Computed values

## diamond cubic Si in Fd-3m, interstitial N, charge 0, spin 1/2, about Cs symmetry, nucleus: N with 3 Si at 1.73 to 1.78 Å, part of the defect, 1.73 Å from the atom with the most spin
DD-PBE0 on HSE06 geometries results
quadrupole coupling eQVzz/h of ¹⁴N: -2.40 MHz
net spin on the atom (in its Voronoi cell): 0.018 electrons